Relaxed structures from a DFT study of W on Zn's site in MgZnSe2 (P-4m2)

They can include metastable forms and reference structures, such as a clean host or a free molecule. Learned potentials proposed many of the starting structures, and made any amorphous part.

A periodic cell (Mg12Se24WZn11, charge -2, net moment 4 μB), relaxed in HSE06:
48
Lattice="-4.0806 -8.1612 -5.8158 4.0806 -8.1612 5.8158 -8.1612 4.0806 5.8158" pbc="T T T"
Zn -6.053 -6.118 -2.935
W -1.848 -6.166 -2.347
Se -6.062 -8.186 -1.577
Se -2.066 -8.581 -1.55
Se -6.08 -4.069 -1.543
Se -2.132 -3.762 -1.533
Se -1.916 -12.308 -1.443
Mg -4.016 -8.06 -0.079
Mg -8.136 -4.107 -0.055
Mg -4.011 -12.195 0.004
Mg -12.133 -4.082 0.11
Mg -4.066 -3.981 0.064
Se -8.334 -2.066 1.342
Se 0.01 -10.065 1.442
Se -8.084 -6.181 1.434
Se 0.049 -2.198 1.402
Se -4.046 -10.131 1.508
Se -4.016 -6.094 1.536
Se 0.07 -6.12 1.645
Se -4.139 -2.025 1.626
Se 0.155 -14.297 1.675
Zn -10.161 -6.38 2.75
Zn -2.017 -2.052 2.748
Zn -6.076 -10.197 2.896
Zn -1.981 -10.175 2.892
Zn -6.088 -6.128 2.893
Zn -1.988 -6.105 2.967
Zn -7.357 -2.059 3.632
Se -6.112 -12.249 4.256
Se -6.102 -8.161 4.283
Se -1.968 -8.157 4.33
Se -6.073 -4.134 4.287
Se -1.965 -4.033 4.3
Se -6.086 0.031 4.259
Se 2.139 -8.124 4.381
Mg -8.235 -0.225 5.643
Mg -8.221 -3.87 5.665
Mg -4.04 -0.051 5.716
Mg -4.047 -8.167 5.795
Mg -4.041 -4.053 5.76
Mg -8.047 -8.176 5.949
Mg 0.073 -8.24 5.896
Se -4.049 -6.093 7.277
Se 0.046 -6.096 7.315
Se -4.048 -2.039 7.321
Zn -6.116 -5.931 8.628
Zn -2.023 -6.129 8.69
Zn -6.047 -2.062 8.797

A periodic cell (Mg12Se24WZn11, charge +4), relaxed in HSE06:
48
Lattice="-4.0806 -8.1612 -5.8158 4.0806 -8.1612 5.8158 -8.1612 4.0806 5.8158" pbc="T T T"
W -2.052 -6.122 -2.903
Zn -6.417 -6.115 -2.687
Se -2.043 -8.073 -1.637
Se -2.063 -4.189 -1.613
Se -2.05 -12.262 -1.493
Se -6.112 -8.195 -1.545
Se -6.099 -4.031 -1.518
Mg -8.187 -4.179 -0.1
Mg -8.151 -8.167 -0.004
Mg -4.225 -8.141 0.099
Mg -4.224 -4.132 0.142
Se -4.061 -10.2 1.49
Se -0.047 -10.214 1.533
Se -8.125 -6.1 1.51
Se -4.062 -2.04 1.507
Se -0.041 -2.045 1.511
Se 0.109 -14.288 1.605
Se -4.041 -6.146 1.572
Se -0.016 -6.132 1.583
Se -8.28 -2.015 1.634
Zn -10.194 -6.439 2.673
Zn -6.13 -10.194 2.803
Zn -2.1 -10.143 2.913
Zn -6.093 -6.15 2.906
Zn -2.062 -2.105 2.934
Zn -2.03 -6.131 2.988
Zn -5.806 -2.038 3.163
Se -6.094 -12.199 4.229
Se -6.115 -8.2 4.241
Se -2.031 -8.18 4.336
Se 2.035 -8.128 4.339
Se -6.145 -4.121 4.297
Se -2.061 -4.092 4.314
Se -6.13 0.054 4.289
Mg -8.12 -8.015 5.688
Mg -4.111 -8 5.697
Mg -8.099 3.926 5.679
Mg -0.012 -8.154 5.839
Mg -4.08 -4.077 5.824
Mg -0.032 -4.055 5.803
Mg -8.052 -4.049 5.92
Mg -8.038 -0.056 5.913
Se 0.011 -6.1 7.303
Se -4.106 -2.034 7.311
Se -4.064 -6.128 7.356
Zn -6.128 -5.8 8.516
Zn -2.001 -6.083 8.694
Zn -6.092 -2.036 8.719

A periodic cell (Mg12Se24WZn11, charge -4, net moment 2 μB), relaxed in HSE06:
48
Lattice="-4.0806 -8.1612 -5.8158 4.0806 -8.1612 5.8158 -8.1612 4.0806 5.8158" pbc="T T T"
Se -3.933 -6.153 -4.082
Zn -6.077 -6.143 -2.918
W -1.966 -6.109 -2.141
Se -1.972 -3.585 -1.797
Se -2.054 -8.656 -1.703
Se -6.039 -8.239 -1.602
Se -6.028 -4.087 -1.535
Se -1.9 -12.254 -1.38
Mg -3.826 -7.44 -0.402
Mg -3.721 -4.48 -0.21
Mg -0.254 -4.511 -0.196
Mg -0.348 -7.681 -0.131
Mg -8.064 -4.101 -0.032
Mg -4.005 -12.15 0.081
Mg -12.07 -4.102 0.149
Mg 0.09 -12.231 0.249
Se 0.041 -2.294 1.315
Se -0.084 -9.939 1.39
Se -8.04 -6.222 1.41
Se -4 -2.322 1.4
Se -8.478 -2.094 1.377
Se -4.029 -10.017 1.459
Se -4.109 -6.141 1.816
Se 0.114 -6.089 1.833
Zn -10.167 -6.435 2.642
Zn -2.005 -2.093 2.699
Zn -5.997 -10.194 2.88
Zn -2.035 -10.188 2.899
Zn -6.172 -6.118 3.071
Zn -2.006 -6.121 3.064
Zn 2.17 -6.104 3.094
Zn -7.478 -2.067 3.624
Se -6.059 -12.267 4.259
Se -6.121 -0.006 4.269
Se -6.154 -8.211 4.38
Se -1.961 -8.204 4.414
Se 2.2 -8.125 4.411
Se -6.223 -4.108 4.432
Se -1.944 -4.001 4.351
Mg -4.073 -3.973 5.71
Mg -4.021 -0.077 5.671
Mg -4.064 -8.196 5.848
Mg 0.118 -8.367 5.918
Se -4.002 -6.024 7.196
Se 0.029 -6.154 7.293
Se -4.032 -2.016 7.358
Zn -6.144 -5.756 8.442
Zn -2.031 -6.165 8.704

A periodic cell (Mg12Se24WZn11, charge -3, net moment 3 μB), relaxed in HSE06:
48
Lattice="-4.0806 -8.1612 -5.8158 4.0806 -8.1612 5.8158 -8.1612 4.0806 5.8158" pbc="T T T"
Se -3.971 -6.156 -4.117
Zn -6.1 -6.141 -2.907
W -2.02 -6.133 -2.184
Se -1.999 -3.637 -1.666
Se -2.04 -8.641 -1.614
Se -6.044 -8.228 -1.595
Se -6.052 -4.08 -1.541
Se -1.927 -12.289 -1.429
Mg -3.88 -7.539 -0.307
Mg -0.172 -7.888 -0.113
Mg -3.841 -4.405 -0.13
Mg -8.082 -4.095 -0.026
Mg -3.997 -12.132 0.069
Mg -12.094 -4.078 0.091
Mg 0.072 -12.262 0.187
Se -4.026 -9.991 1.442
Se -0.03 -10.033 1.436
Se -8.045 -6.213 1.415
Se -4.036 -2.271 1.447
Se 0.07 -2.208 1.365
Se -8.468 -2.087 1.398
Se 0.034 -6.091 1.706
Se -4.102 -6.121 1.814
Zn -10.135 -6.407 2.69
Zn -2.017 -2.084 2.711
Zn -6.009 -10.184 2.856
Zn -2.037 -10.178 2.894
Zn 2.105 -6.117 2.998
Zn -6.178 -6.141 3.053
Zn -2.009 -6.116 3.077
Zn -7.486 -2.068 3.648
Se -6.059 -12.248 4.243
Se -6.088 -0.009 4.221
Se -1.934 -4.004 4.343
Se -6.142 -8.217 4.365
Se -1.953 -8.198 4.399
Se 2.163 -8.109 4.372
Se -6.161 -4.096 4.365
Mg -8.253 -0.248 5.633
Mg -4.052 -3.994 5.721
Mg -4.023 -0.073 5.679
Mg -4.053 -8.2 5.84
Mg 0.112 -8.348 5.918
Se -4.007 -6.047 7.213
Se 0.039 -6.132 7.28
Se -4.048 -2.022 7.337
Zn -6.097 -5.829 8.512
Zn -2.011 -6.139 8.683

A periodic cell (Mg12Se24WZn11), relaxed in HSE06 with forces of up to 0.23 eV/Å left:
48
Lattice="-4.0806 -8.1612 -5.8158 4.0806 -8.1612 5.8158 -8.1612 4.0806 5.8158" pbc="T T T"
Zn -6.149 -6.123 -2.918
W -2.041 -6.114 -2.903
Se -2.041 -12.251 -1.522
Se -6.126 -8.162 -1.523
Se -2.046 -8.162 -1.536
Se -6.127 -4.082 -1.526
Se -2.049 -4.076 -1.533
Mg -8.159 -8.162 0.006
Mg -4.094 -8.165 0.002
Mg -8.157 -4.085 0.003
Mg -4.095 -4.08 0.002
Mg -0.003 -4.072 0.002
Se -0.007 -14.279 1.525
Se -4.088 -10.204 1.522
Se -0.006 -10.198 1.513
Se -8.15 -6.122 1.524
Se -4.077 -6.123 1.515
Se 0.003 -6.119 1.508
Se -8.152 -2.038 1.537
Se -4.068 -2.04 1.518
Se 0.006 -2.035 1.521
Zn -6.124 -10.204 2.917
Zn -2.044 -10.201 2.903
Zn 2.029 -10.182 2.909
Zn -10.194 -6.138 2.908
Zn -6.111 -6.121 2.912
Zn -2.033 -6.12 2.898
Zn -6.094 -2.033 2.915
Zn -2.03 -2.04 2.905
Se -6.12 -12.243 4.305
Se -6.114 -8.161 4.301
Se -2.042 -8.16 4.288
Se 2.035 -8.151 4.295
Se -6.114 -4.08 4.297
Se -2.041 -4.081 4.289
Se -6.121 0.004 4.307
Mg -8.161 -8.15 5.807
Mg -4.073 -8.15 5.819
Mg -0.005 -8.161 5.815
Mg 4.075 -8.168 5.809
Mg -8.155 -4.081 5.81
Mg -4.074 -4.083 5.819
Mg -0.003 -4.08 5.812
Se -4.086 -6.117 7.343
Se -0.024 -6.12 7.332
Se -4.078 -2.042 7.339
Zn -2.051 -6.121 8.733
Zn -6.121 -2.041 8.721

A periodic cell (Mg12Se24WZn11, net moment 4 μB), relaxed in HSE06 with forces of up to 0.14 eV/Å left:
48
Lattice="-4.0806 -8.1612 -5.8158 4.0806 -8.1612 5.8158 -8.1612 4.0806 5.8158" pbc="T T T"
Zn -2.039 -10.215 -2.907
Zn -6.188 -6.135 -2.908
Se -2.041 -12.239 -1.526
Se -6.132 -8.165 -1.521
Se -6.117 -4.09 -1.538
Se -2.016 -4.037 -1.488
Se -2.053 -8.233 -1.417
Mg -4.08 -12.238 -0.001
Mg -8.163 -8.153 0.01
Mg -4.12 -8.165 0.025
Mg -8.143 -4.069 -0.012
Mg -4.09 -4.096 -0.006
Se -0.125 -14.278 1.465
Se -4.096 -10.212 1.535
Se 0.003 -10.209 1.521
Se -8.161 -6.099 1.523
Se -4.082 -6.118 1.525
Se 0.008 -6.117 1.523
Se -8.045 -2.005 1.487
Se -4.037 -2.049 1.508
Se 0.019 -2.029 1.514
Zn -6.128 -10.211 2.917
Zn -2.043 -10.2 2.901
Zn 2.033 -10.187 2.897
Zn -6.118 -6.116 2.91
Zn -2.033 -6.117 2.901
W -10.212 -2.046 2.891
Zn -6.053 -2.039 2.919
Zn -2.015 -2.042 2.905
Se -6.126 -12.242 4.316
Se -6.122 -8.162 4.286
Se -2.038 -8.156 4.278
Se 2.021 -8.157 4.282
Se -6.113 -4.078 4.297
Se -2.036 -4.08 4.291
Se -6.113 0.001 4.298
Mg -0.011 -8.162 5.816
Mg 4.054 -8.171 5.791
Mg -8.155 -8.147 5.801
Mg -4.08 -8.141 5.795
Mg -8.137 -4.076 5.832
Mg -4.072 -4.081 5.817
Mg -8.134 -0.006 5.827
Se -4.094 -6.12 7.335
Se -0.052 -6.12 7.332
Se -4.082 -2.039 7.338
Zn -2.067 -6.118 8.734
Zn -6.118 -2.034 8.725

A periodic cell (Mg12Se24WZn11, net moment 2 μB), relaxed in HSE06:
48
Lattice="-4.0806 -8.1612 -5.8158 4.0806 -8.1612 5.8158 -8.1612 4.0806 5.8158" pbc="T T T"
Zn -6.171 -6.133 -2.88
Se -2.043 -8.117 -1.561
Se -2.032 -4.118 -1.57
Se -2.008 -12.247 -1.511
Se -6.11 -8.173 -1.501
Se -6.094 -4.073 -1.532
Mg -4.05 -12.241 0.007
Mg -8.135 -8.155 0.033
Mg -4.064 -8.142 -0.003
Mg -12.222 -4.072 0.012
Mg -8.126 -4.098 -0.024
Mg -4.055 -4.099 -0.013
Se -4.055 -10.192 1.513
Se 0.016 -10.187 1.489
Se -8.125 -6.105 1.536
Se -4.048 -6.117 1.528
Se 0.031 -6.117 1.508
Se -3.959 -2.052 1.502
Se 0.055 -2.053 1.502
Se -7.878 -2.028 1.466
Se -0.055 -14.289 1.576
W -10.037 -2.04 2.708
Zn -6.09 -10.202 2.905
Zn -2.012 -10.197 2.891
Zn 2.037 -10.195 2.913
Zn -10.172 -6.122 2.925
Zn -6.084 -6.119 2.916
Zn -1.996 -6.109 2.901
Zn -1.953 -2.042 2.917
Zn -5.922 -2.036 2.967
Se -6.103 -12.232 4.307
Se -6.095 -8.168 4.304
Se -1.992 -8.154 4.274
Se 2.066 -8.157 4.299
Se -6.074 -4.086 4.312
Se -2.005 -4.081 4.303
Se -6.079 0.012 4.315
Mg -8.132 -8.178 5.83
Mg 0.028 -8.16 5.821
Mg -4.032 -8.128 5.778
Mg -8.153 -4.057 5.781
Mg -4.04 -4.088 5.833
Mg -8.153 -0.014 5.786
Se -4.074 -6.129 7.345
Se -0.022 -6.12 7.338
Se -4.054 -2.045 7.346
Zn -2.043 -6.118 8.734
Zn -6.098 -2.04 8.727

A periodic cell (Mg12Se24WZn11, net moment 4 μB), relaxed in HSE06:
48
Lattice="-4.0806 -8.1612 -5.8158 4.0806 -8.1612 5.8158 -8.1612 4.0806 5.8158" pbc="T T T"
Mg -4.055 -8.134 -5.754
Zn -6.25 -6.11 -2.845
Se -2.013 -8.34 -1.623
Se -2.029 -3.928 -1.641
Se -1.996 -12.311 -1.498
Se -6.099 -8.186 -1.532
Se -6.144 -4.053 -1.502
Mg -4.035 -8.168 -0.056
Mg -4.045 -4.087 -0.071
Mg -4.051 -12.236 0.006
Mg -8.106 -8.178 0.017
Mg -8.137 -4.049 0.091
Se -4.067 -10.185 1.511
Se -0.008 -10.153 1.482
Se -8.072 -6.148 1.527
Se -4.02 -6.126 1.467
Se 0.021 -6.128 1.451
Se -3.954 -2.055 1.476
Se 0.067 -2.092 1.465
Se -0.135 -14.267 1.608
Se -7.964 -2.016 1.623
Zn -10.143 -6.295 2.84
Zn -6.083 -10.193 2.937
Zn -2.031 -10.188 2.9
Zn -6.031 -6.143 2.914
Zn -1.992 -6.127 2.876
W -10.171 -2.056 2.9
Zn -1.939 -2.054 2.882
Zn -5.902 -2.037 2.95
Se -6.068 -8.165 4.345
Se -2.018 -8.15 4.292
Se 2.076 -8.103 4.317
Se -6.033 -4.095 4.292
Se -1.982 -4.088 4.268
Se -6.053 0.01 4.309
Se -6.089 -12.208 4.364
Mg -8.138 -4.073 5.72
Mg -8.163 -0.021 5.718
Mg 0.022 -8.149 5.815
Mg -4.003 -4.068 5.812
Mg -8.12 -8.168 5.862
Mg -4.024 -8.158 5.872
Se -4.052 -6.083 7.344
Se -0.06 -6.111 7.344
Se -4.037 -2.046 7.352
Zn -6.123 -5.961 8.657
Zn -6.11 -2.048 8.689
Zn -2.051 -6.085 8.776

A periodic cell (Mg12Se24WZn11, charge +1, net moment 1 μB), relaxed in HSE06:
48
Lattice="-4.0806 -8.1612 -5.8158 4.0806 -8.1612 5.8158 -8.1612 4.0806 5.8158" pbc="T T T"
Zn -6.181 -6.117 -2.861
Se -2.044 -8.167 -1.563
Se -2.047 -4.068 -1.558
Se -2.04 -12.247 -1.526
Se -6.116 -8.171 -1.524
Se -6.114 -4.061 -1.515
Mg -8.152 -8.168 0.001
Mg -4.111 -8.155 0.023
Mg -8.165 -4.106 -0.025
Mg -4.108 -4.092 0.033
Se -0.011 -14.276 1.537
Se -4.07 -10.201 1.509
Se -0.016 -10.2 1.502
Se -8.138 -6.12 1.511
Se -4.062 -6.126 1.527
Se -0.004 -6.123 1.522
Se -8.146 -2.035 1.549
Se -4.068 -2.039 1.514
Se -0.009 -2.036 1.504
Zn -10.192 -6.182 2.846
Zn -6.117 -10.199 2.882
Zn -2.048 -10.186 2.904
Zn -6.105 -6.125 2.906
Zn -2.03 -6.121 2.925
Zn -2.035 -2.052 2.91
W -10.203 -2.036 2.898
Zn -6.051 -2.039 2.958
Se -6.11 -12.229 4.282
Se -6.108 -8.17 4.281
Se -2.032 -8.165 4.303
Se 2.037 -8.151 4.295
Se -6.112 -4.092 4.297
Se -2.035 -4.08 4.293
Se -6.114 0.013 4.3
Mg 0.001 -8.155 5.822
Mg -8.146 -8.127 5.77
Mg -4.08 -8.122 5.79
Mg -8.129 -4.067 5.827
Mg -4.067 -4.077 5.815
Mg -0.001 -4.076 5.81
Mg -8.131 -0.011 5.833
Se -4.067 -6.116 7.335
Se 0.002 -6.113 7.332
Se -4.079 -2.041 7.331
Zn -6.124 -6.054 8.667
Zn -2.03 -6.115 8.722
Zn -6.112 -2.039 8.712
Mg -4.066 -4.108 11.589

A periodic cell (Mg12Se24WZn11, charge +1, net moment 3 μB), relaxed in HSE06:
48
Lattice="-4.0806 -8.1612 -5.8158 4.0806 -8.1612 5.8158 -8.1612 4.0806 5.8158" pbc="T T T"
Zn -6.268 -6.119 -2.84
Se -2.044 -8.166 -1.567
Se -2.031 -4.072 -1.563
Se -2.041 -12.242 -1.527
Se -6.13 -8.172 -1.524
Se -6.128 -4.062 -1.52
Mg -4.083 -12.231 -0.004
Mg -8.152 -8.165 0.012
Mg -4.111 -8.148 -0.001
Mg -8.153 -4.083 -0.001
Mg -4.102 -4.102 0.002
Se -4.072 -10.19 1.505
Se -0.015 -10.193 1.499
Se -8.136 -6.112 1.518
Se -4.066 -6.126 1.52
Se -0.002 -6.124 1.516
Se -4.017 -2.052 1.496
Se 0.007 -2.046 1.495
Se -0.139 -14.282 1.562
Se -8.028 -2.026 1.593
Zn -10.192 -6.187 2.84
W -10.211 -2.037 2.828
Zn -6.114 -10.198 2.889
Zn -2.049 -10.187 2.9
Zn -6.1 -6.133 2.913
Zn -2.032 -6.12 2.917
Zn -2.012 -2.053 2.911
Zn -5.961 -2.039 2.978
Se -6.113 -12.219 4.309
Se -6.111 -8.177 4.307
Se -2.031 -8.164 4.293
Se 2.035 -8.155 4.291
Se -6.097 -4.094 4.296
Se -2.032 -4.081 4.291
Se -6.098 0.016 4.297
Mg -0.001 -8.159 5.82
Mg -8.163 -8.139 5.791
Mg -4.061 -8.139 5.802
Mg -8.13 -4.061 5.804
Mg -4.061 -4.08 5.817
Mg -8.124 -0.02 5.811
Se -4.082 -6.122 7.335
Se -0.051 -6.112 7.324
Se -4.077 -2.043 7.337
Zn -2.055 -6.104 8.733
Zn -6.129 -6.05 8.661
Zn -6.115 -2.039 8.709
Mg -4.085 -4.1 11.606

A periodic cell (Mg12Se24WZn11, charge +4), relaxed in DD-RSH-CAM with forces of up to 0.10 eV/Å left:
48
Lattice="-4.0806 -8.1612 -5.8158 4.0806 -8.1612 5.8158 -8.1612 4.0806 5.8158" pbc="T T T"
W -2.053 -6.12 -2.905
Zn -6.406 -6.112 -2.693
Se -2.044 -8.06 -1.632
Se -2.063 -4.197 -1.603
Se -2.05 -12.259 -1.477
Se -6.115 -8.196 -1.533
Se -6.101 -4.027 -1.501
Mg -8.185 -4.183 -0.099
Mg -8.15 -8.167 -0.003
Mg -4.231 -8.143 0.098
Mg -4.229 -4.13 0.144
Se -4.059 -10.199 1.471
Se -0.05 -10.211 1.517
Se -8.123 -6.103 1.496
Se -4.066 -2.041 1.49
Se -0.045 -2.048 1.494
Se 0.116 -14.288 1.595
Se -4.037 -6.147 1.554
Se -0.018 -6.133 1.566
Se -8.286 -2.017 1.628
Zn -10.195 -6.429 2.679
Zn -6.13 -10.194 2.8
Zn -2.1 -10.144 2.913
Zn -6.092 -6.152 2.906
Zn -2.065 -2.105 2.933
Zn -2.03 -6.133 2.992
Zn -5.814 -2.038 3.158
Se -6.093 -12.196 4.246
Se -6.114 -8.204 4.259
Se -6.142 -4.125 4.311
Se -2.062 -4.092 4.329
Se -6.126 0.058 4.303
Se -2.031 -8.183 4.356
Se 2.034 -8.132 4.357
Mg -8.121 -8.01 5.687
Mg -4.109 -7.995 5.699
Mg -8.1 3.921 5.677
Mg -0.011 -8.152 5.841
Mg -4.079 -4.079 5.825
Mg -0.033 -4.056 5.802
Mg -8.048 -4.05 5.919
Mg -8.032 -0.056 5.912
Se -4.063 -6.125 7.344
Se 0.019 -6.098 7.288
Se -4.11 -2.034 7.295
Zn -6.129 -5.81 8.523
Zn -1.997 -6.082 8.691
Zn -6.094 -2.037 8.723

A periodic cell (Mg12Se24WZn11, charge +3, net moment 1 μB), relaxed in DD-RSH-CAM:
48
Lattice="-4.0806 -8.1612 -5.8158 4.0806 -8.1612 5.8158 -8.1612 4.0806 5.8158" pbc="T T T"
W -2.053 -6.117 -2.909
Zn -6.3 -6.111 -2.74
Se -2.05 -8.122 -1.643
Se -2.061 -4.122 -1.623
Se -2.048 -12.249 -1.501
Se -6.113 -8.188 -1.511
Se -6.105 -4.032 -1.483
Mg -8.185 -4.143 -0.067
Mg -8.152 -8.17 0.004
Mg -4.175 -8.142 0.072
Mg -4.17 -4.114 0.107
Se -4.054 -10.198 1.478
Se -0.043 -10.213 1.495
Se -8.13 -6.105 1.49
Se -4.047 -6.136 1.544
Se -0.025 -6.13 1.544
Se -4.08 -2.04 1.505
Se -0.046 -2.039 1.483
Se 0.042 -14.28 1.613
Se -8.215 -2.024 1.64
Zn -10.201 -6.315 2.735
Zn -6.123 -10.194 2.822
Zn -2.075 -10.162 2.913
Zn -6.102 -6.141 2.905
Zn -2.061 -2.082 2.93
Zn -2.035 -6.131 2.979
Zn -5.932 -2.04 3.088
Se -6.101 -12.205 4.262
Se -6.115 -8.192 4.27
Se -2.033 -8.183 4.349
Se 2.032 -8.151 4.331
Se -6.137 -4.117 4.32
Se -2.049 -4.086 4.323
Se -6.125 0.042 4.316
Mg -8.134 -8.071 5.716
Mg -4.105 -8.058 5.736
Mg -0.004 -8.153 5.841
Mg -4.075 -4.08 5.82
Mg -0.018 -4.069 5.808
Mg -8.092 -4.056 5.884
Mg -8.083 -0.042 5.882
Se -4.058 -6.127 7.33
Se 0.028 -6.104 7.313
Se -4.101 -2.041 7.306
Zn -6.126 -5.929 8.572
Zn -2.005 -6.097 8.704
Zn -6.106 -2.041 8.715
Mg -4.04 -4.175 11.527

A periodic cell (Mg12Se24WZn11, charge +2, net moment 2 μB), relaxed in DD-RSH-CAM with forces of up to 0.16 eV/Å left:
48
Lattice="-4.0806 -8.1612 -5.8158 4.0806 -8.1612 5.8158 -8.1612 4.0806 5.8158" pbc="T T T"
W -2.049 -6.119 -2.907
Zn -6.222 -6.114 -2.811
Se -2.051 -8.13 -1.56
Se -2.05 -4.112 -1.552
Se -2.042 -12.24 -1.5
Se -6.126 -8.175 -1.514
Se -6.12 -4.052 -1.493
Mg -4.152 -8.151 0.043
Mg -8.179 -4.13 -0.036
Mg -4.143 -4.102 0.058
Se 0.038 -14.28 1.541
Se -4.065 -10.198 1.49
Se -0.026 -10.198 1.499
Se -8.144 -6.119 1.502
Se -4.061 -6.129 1.522
Se -0.013 -6.126 1.525
Se -4.09 -2.043 1.5
Se -0.031 -2.046 1.493
Se -8.204 -2.031 1.556
Zn -10.204 -6.234 2.802
Zn -6.121 -10.197 2.863
Zn -2.063 -10.175 2.911
Zn -6.106 -6.135 2.907
Zn -2.038 -6.127 2.947
Zn -2.061 -2.066 2.92
Zn -6.017 -2.041 3.013
Se -6.109 -12.222 4.288
Se -6.116 -8.178 4.292
Se -2.039 -8.174 4.333
Se 2.039 -8.159 4.325
Se -6.124 -4.101 4.313
Se -2.045 -4.083 4.313
Se -6.118 0.024 4.309
Mg -0.004 -8.157 5.827
Mg -8.142 -8.096 5.759
Mg -4.094 -8.09 5.774
Mg -4.073 -4.075 5.819
Mg -0.011 -4.071 5.81
Mg -4.077 -0.01 5.822
Mg -8.135 4.018 5.759
Mg -8.11 -4.061 5.852
Mg -8.104 -0.027 5.854
Se -4.065 -6.116 7.329
Se 0.023 -6.111 7.314
Se -4.092 -2.041 7.319
Zn -6.122 -6.006 8.629
Zn -2.014 -6.104 8.713
Zn -6.113 -2.04 8.72

A periodic cell (Mg12Se24WZn11, net moment 4 μB), relaxed in DD-RSH-CAM with forces of up to 0.12 eV/Å left:
48
Lattice="-4.0806 -8.1612 -5.8158 4.0806 -8.1612 5.8158 -8.1612 4.0806 5.8158" pbc="T T T"
Zn -6.222 -6.1 -2.835
Se -2.021 -4.148 -1.592
Se -2.013 -12.282 -1.494
Se -6.115 -8.169 -1.493
Se -2.069 -8.209 -1.539
Se -6.137 -4.063 -1.469
Mg -4.055 -12.235 0.006
Mg -8.129 -8.142 0.037
Mg -4.086 -8.134 0.01
Mg -12.189 -4.075 0.036
Mg -4.032 -4.09 -0.049
Mg -8.187 -4.055 0.064
Se -7.821 -1.969 1.441
Se -0.136 -14.298 1.548
Se -4.053 -10.186 1.5
Se 0.013 -10.188 1.488
Se -8.107 -6.111 1.54
Se -4.043 -6.1 1.51
Se 0.038 -6.114 1.477
Se -3.954 -2.05 1.478
Se 0.058 -2.067 1.487
W -10.06 -2.236 2.604
Zn -6.087 -10.188 2.908
Zn -2.017 -10.214 2.91
Zn 2.045 -10.216 2.921
Zn -10.165 -6.183 2.899
Zn -6.068 -6.107 2.931
Zn -1.987 -6.104 2.887
Zn -1.95 -2.041 2.908
Zn -5.885 -1.991 2.984
Se -6.097 -12.218 4.315
Se -6.088 -8.159 4.341
Se 2.094 -8.177 4.315
Se -1.968 -8.146 4.278
Se -6.081 -4.06 4.322
Se -2.006 -4.077 4.312
Se -6.077 0.043 4.342
Mg -8.146 -8.169 5.835
Mg 0.056 -8.157 5.813
Mg -3.997 -8.08 5.767
Mg -8.156 -4.066 5.786
Mg -4.042 -4.064 5.827
Mg -8.179 -0.005 5.765
Se -4.074 -6.099 7.327
Se -0.026 -6.116 7.316
Se -4.049 -2.03 7.333
Zn -2.044 -6.099 8.727
Zn -6.097 -2.072 8.724

A periodic cell (Mg12Se24WZn11, charge -1, net moment 5 μB), relaxed in DD-RSH-CAM:
48
Lattice="-4.0806 -8.1612 -5.8158 4.0806 -8.1612 5.8158 -8.1612 4.0806 5.8158" pbc="T T T"
Mg -4.035 -8.121 -5.739
Zn -2.01 -10.191 -2.855
Zn -6.349 -6.11 -2.778
Se -2.025 -8.086 -1.603
Se -2.067 -4.146 -1.603
Se -1.978 -12.243 -1.476
Se -6.137 -8.191 -1.456
Se -6.223 -4.058 -1.435
Mg -4.014 -8.143 -0.054
Mg -4.073 -4.089 -0.069
Mg -4.03 -12.255 0.008
Mg -0.037 -8.154 -0.044
Mg -0.074 -4.099 -0.047
Mg -8.16 -8.151 0.063
Mg -8.296 -4.004 0.109
Se -0.393 -14.278 1.503
Se -4.081 -10.188 1.478
Se -0.037 -10.176 1.508
Se -8.141 -6.101 1.529
Se -4.049 -6.111 1.478
Se 0.016 -6.124 1.498
Se -3.958 -2.064 1.493
Se 0.063 -2.069 1.493
Se -7.787 -2.005 1.512
W -10.212 -2.032 2.311
Zn -6.117 -10.198 2.885
Zn -2.068 -10.209 2.93
Zn -6.08 -6.1 2.883
Zn -2.018 -6.135 2.904
Zn 2.037 -6.126 2.949
Zn -1.945 -2.042 2.906
Zn 1.981 -10.207 2.953
Zn -5.89 -2.037 3.017
Se -6.153 -12.235 4.284
Se -6.116 -8.152 4.269
Se -2.073 -8.153 4.324
Se 2.053 -8.165 4.343
Se -1.999 -4.088 4.317
Se -6.075 -4.103 4.352
Se -6.106 0.018 4.37
Mg -0.012 -8.172 5.818
Mg -4.034 -4.103 5.839
Mg -8.068 -8.197 5.9
Mg -4.147 -8.193 5.866
Se -4.149 -6.128 7.336
Se -0.124 -6.133 7.327
Se -4.093 -2.056 7.331
Zn -2.135 -6.136 8.735

A periodic cell (Mg12Se24WZn11, charge -2, net moment 4 μB), relaxed in DD-RSH-CAM:
48
Lattice="-4.0806 -8.1612 -5.8158 4.0806 -8.1612 5.8158 -8.1612 4.0806 5.8158" pbc="T T T"
Zn -6.051 -6.118 -2.934
W -1.849 -6.161 -2.362
Se -6.063 -8.186 -1.563
Se -2.072 -8.572 -1.539
Se -6.082 -4.07 -1.53
Se -2.141 -3.763 -1.517
Se -1.914 -12.305 -1.428
Mg -4.022 -8.081 -0.071
Mg -8.137 -4.106 -0.055
Mg -4.008 -12.196 0.002
Mg -12.134 -4.082 0.111
Mg -4.076 -3.969 0.069
Se -8.324 -2.066 1.326
Se 0.01 -10.063 1.426
Se -8.086 -6.179 1.424
Se 0.04 -2.198 1.387
Se -4.047 -10.141 1.502
Se -4.012 -6.096 1.51
Se 0.071 -6.12 1.633
Se -4.161 -2.019 1.626
Se 0.156 -14.297 1.659
Zn -10.168 -6.374 2.752
Zn -2.026 -2.051 2.752
Zn -6.079 -10.198 2.902
Zn -1.978 -10.175 2.893
Zn -6.084 -6.127 2.886
Zn -1.99 -6.105 2.965
Zn -7.311 -2.06 3.599
Se -6.114 -12.252 4.271
Se -6.1 -8.157 4.295
Se -1.969 -8.156 4.341
Se -6.066 -4.143 4.307
Se -1.963 -4.032 4.313
Se -6.082 0.039 4.282
Se 2.135 -8.127 4.4
Mg -8.239 -0.228 5.639
Mg -8.222 -3.868 5.659
Mg -4.036 -0.05 5.721
Mg -4.046 -8.168 5.796
Mg -4.035 -4.054 5.764
Mg -8.045 -8.175 5.949
Mg 0.067 -8.241 5.898
Se -4.047 -6.095 7.266
Se 0.048 -6.096 7.3
Se -4.048 -2.039 7.309
Zn -6.118 -5.934 8.63
Zn -2.02 -6.13 8.688
Zn -6.046 -2.062 8.8
